In4PdCa (Cmcm) by linear response in r²SCAN → EPC constant λ (r2SCAN, SOC-corrected where applicable) 0.37